DFT results

compound, symmetry, method, result
MnPd3Pt3, R-3, r²SCAN, net moment 0.00 μB per atom
V3Co5, Cmmm, r²SCAN, colour CIELAB (L*) 82; colour CIELAB (a*) 1; colour CIELAB (b*) -3; colour CIELAB (C*) 3
InTiSe2, R-3m, r²SCAN, states at the Fermi level per eV per atom of its element (In 5s) 0.12; states at the Fermi level per eV per atom of its element (In 5p) 0.49; states at the Fermi level per eV per atom of its element (Ti 3d) 1.36; states at the Fermi level per eV per atom of its element (Se 4p) 0.099
ScW2Mn9, C2, r²SCAN, plasma frequency 1.47 eV; rms Fermi velocity 1.26 ×10⁵ m/s; resistivity times mean free path 31.6 ×10⁻¹⁶ Ω m²; lowest plasma frequency 0.87 eV; highest plasma frequency 2.03 eV; resistivity times mean free path along best axis 17.3 ×10⁻¹⁶ Ω m²
Ca2AgAl7, P-4m2, r²SCAN, mean Bader charge (Ca) 1.37 e; mean Bader charge (Ag) -1.40 e; mean Bader charge (Al) -0.19 e
Ra2MnPaO6, I4/mmm, r²SCAN+U, net moment 0.00 μB per atom
FrMnAtO6, P312, r²SCAN+U, Curie Weiss temperature -32 K
FeC6O4Cl2·3H2O, C2/c, r²SCAN+U+rVV10, bulk over shear modulus 2.21; longitudinal sound speed 4.24 km/s; transverse sound speed 2.25 km/s; mean sound speed 2.52 km/s; Debye temperature 342 K; minimum lattice thermal conductivity 1.0 W/(m K)
RhPtAl, Pnma, r²SCAN, bulk modulus 226 GPa
BaAg2InGe, Imm2, r²SCAN, unscreened plasma energy of free electrons 3.99 eV; least unscreened plasma energy over polarisations 3.26 eV; lowest plasmon 10.40 eV; sunlight absorbed by an opaque piece 47 %; daylight through a 10 nm film 21 %; width of hyperbolic range 0.00 eV
BaRh, Pnma, r²SCAN, interband ε2 (3 eV) 13; interband ε2 (5 eV) 4.3
Mg2CuIn, I4/mmm, r²SCAN, interband ε2 (0.5 eV) 115; interband ε2 (0.75 eV) 67; interband ε2 (1 eV) 42; interband ε2 (1.25 eV) 24; interband ε2 (1.5 eV) 17; interband ε2 (2 eV) 18
BaPr2PtO5, P4/mbm, r²SCAN, distance to the next valence band 0.00 eV
PbCdOS, P6_3mc, r²SCAN, mean electron mass 0.41 electron masses
MnZrSe3, C2/m, r²SCAN, distance to the next valence band of its spin 0.45 eV
Ca2Mo3O8, P-1, r²SCAN+U shifted to the HSE06 gap, refractive index at long wavelengths 2.17; electronic permittivity 4.71; refractive index at 589 nm 2.34; birefringence at long wavelengths 0.270; birefringence at 589 nm 0.553; onset of direct absorption at 1 per μm 1.94 eV